First-principles data

Task: estimate the r2SCAN result for molybdenum phosphide (MoP) [I41md].
Answer: colour CIELAB (L*) 76, colour CIELAB (a*) -1, colour CIELAB (b*) 0.00 and colour CIELAB (C*) 1

Q: What does r2SCAN give for CsEuTe3O8 [P-1]?
A: The magnetisation is 0.30 T.